orthorhombic Pd₆Ag₅Zn (Immm)
functional: r2SCAN meta-GGA
ρ(300 K) for 8 nm × 8 nm wire (r2SCAN, SOC-corrected where applicable): 21.7 uOhm cm
electron mean free time in the Drude model at 300 K: 58.2 fs
electrical resistivity due to phonon scattering at 77 K in the Ziman approximation, using r2SCAN with any correction for spin-orbit interaction: 0.50 uOhm cm
plasma energy ħω_p (r2SCAN): 5.65 eV
(1/ρ)(dρ/dT) of the phonon-limited resistivity at 300 K in r2SCAN with any SOC correction: 0.350 % per K
ratio of worst-direction to best-direction resistivity in r2SCAN, after any SOC correction: 1.07

hexagonal Sc₇B₁₀S₂ (P6̄m2), spin-orbit: if heavy
functional: r2SCAN meta-GGA
ρ(300 K) for 8 nm × 8 nm wire (r2SCAN, SOC-corrected where applicable): 21.2 uOhm cm

trigonal ScTi₂Ru₃ (P3̄m1)
functional: r2SCAN meta-GGA
ρ(300 K) for 8 nm × 8 nm wire (r2SCAN, SOC-corrected where applicable): 19.7 uOhm cm
r2SCAN Drude scattering time τ of electrons at 300 K, including any SOC correction: 40.4 fs
electrical resistivity due to phonon scattering at 77 K in the Ziman approximation, using r2SCAN with any correction for spin-orbit interaction: 0.52 uOhm cm
Drude plasma energy at the r2SCAN level, with any correction for the spin-orbit interaction: 5.37 eV
(1/ρ)(dρ/dT) of the phonon-limited resistivity at 300 K in r2SCAN with any SOC correction: 0.380 % per K
ratio of worst-direction to best-direction resistivity in r2SCAN, after any SOC correction: 1.09

hexagonal Cs₂NaS (P6₃/mmc), spin-orbit: if heavy
functional: r2SCAN meta-GGA
ρ(300 K) for 8 nm × 8 nm wire (r2SCAN, SOC-corrected where applicable): 37.6 uOhm cm

cubic Laves phase YRh₂
functional: r2SCAN meta-GGA
ρ(300 K) for 8 nm × 8 nm wire (r2SCAN, SOC-corrected where applicable): 45.9 uOhm cm
r2SCAN Drude scattering time τ of electrons at 300 K, including any SOC correction: 14.5 fs
electron-phonon resistivity at 77 K in the Ziman approximation: 4.20 uOhm cm
Drude plasma energy at the r2SCAN level, with any correction for the spin-orbit interaction: 3.71 eV
(1/ρ)(dρ/dT) of the phonon-limited resistivity at 300 K in r2SCAN with any SOC correction: 0.355 % per K
ratio of worst-direction to best-direction resistivity in r2SCAN, after any SOC correction: 1.00

Rb3O (C2/m), spin-orbit: if heavy
functional: r2SCAN meta-GGA
ρ(300 K) for 8 nm × 8 nm wire (r2SCAN, SOC-corrected where applicable): 43.4 uOhm cm

tetragonal zirconium silicon selenide (ZrSiSe) (P4/nmm), spin-orbit: if heavy
functional: r2SCAN meta-GGA
ρ(300 K) for 8 nm × 8 nm wire (r2SCAN, SOC-corrected where applicable): 89.5 uOhm cm

tetragonal Sc₂CuN (P4/nmm), spin-orbit: if heavy
functional: r2SCAN meta-GGA
ρ(300 K) for 8 nm × 8 nm wire (r2SCAN, SOC-corrected where applicable): 24.8 uOhm cm

hexagonal BaMg₃AgIn (P6̄m2), spin-orbit: if heavy
functional: r2SCAN meta-GGA
ρ(300 K) for 8 nm × 8 nm wire (r2SCAN, SOC-corrected where applicable): 27.7 uOhm cm

YAlB4 (Cmmm), spin-orbit: if heavy
functional: r2SCAN meta-GGA
ρ(300 K) for 8 nm × 8 nm wire (r2SCAN, SOC-corrected where applicable): 17.0 uOhm cm

Ti2NbB6 (P6/mmm), spin-orbit: if heavy
functional: r2SCAN meta-GGA
ρ(300 K) for 8 nm × 8 nm wire (r2SCAN, SOC-corrected where applicable): 19.0 uOhm cm

La2Zn3Al5 (P4mm), spin-orbit: if heavy
functional: r2SCAN meta-GGA
ρ(300 K) for 8 nm × 8 nm wire (r2SCAN, SOC-corrected where applicable): 49.8 uOhm cm

rhombohedral Sc₂MgB₄N (R3̄m), spin-orbit: if heavy
functional: r2SCAN meta-GGA
ρ(300 K) for 8 nm × 8 nm wire (r2SCAN, SOC-corrected where applicable): 33.1 uOhm cm

tetragonal ordered CuSe₀.₅S₀.₅ (P4̄m2), spin-orbit: if heavy
functional: r2SCAN meta-GGA
ρ(300 K) for 8 nm × 8 nm wire (r2SCAN, SOC-corrected where applicable): 31.0 uOhm cm

cubic Li₂PdSi (F4̄3m), spin-orbit: if heavy
functional: r2SCAN meta-GGA
ρ(300 K) for 8 nm × 8 nm wire (r2SCAN, SOC-corrected where applicable): 19.2 uOhm cm

trigonal Sc₄MgB₄ON₂ (P3̄m1), spin-orbit: if heavy
functional: r2SCAN meta-GGA
ρ(300 K) for 8 nm × 8 nm wire (r2SCAN, SOC-corrected where applicable): 28.2 uOhm cm

tetragonal NbZn₂Al (P4/mmm), spin-orbit: if heavy
functional: r2SCAN meta-GGA
ρ(300 K) for 8 nm × 8 nm wire (r2SCAN, SOC-corrected where applicable): 29.3 uOhm cm

orthorhombic YB₂C₃ (Cmmm), spin-orbit: if heavy
functional: r2SCAN meta-GGA
ρ(300 K) for 8 nm × 8 nm wire (r2SCAN, SOC-corrected where applicable): 31.3 uOhm cm

Ti2GaC MAX phase (P63/mmc), spin-orbit: if heavy
functional: r2SCAN meta-GGA
ρ(300 K) for 8 nm × 8 nm wire (r2SCAN, SOC-corrected where applicable): 19.2 uOhm cm

tetragonal Ba₅Nb₂O₉ (I4/mmm), spin-orbit: if heavy
functional: r2SCAN meta-GGA
ρ(300 K) for 8 nm × 8 nm wire (r2SCAN, SOC-corrected where applicable): 30.9 uOhm cm

Mo2Al3B2 (Cmmm), spin-orbit: if heavy
functional: r2SCAN meta-GGA
ρ(300 K) for 8 nm × 8 nm wire (r2SCAN, SOC-corrected where applicable): 21.1 uOhm cm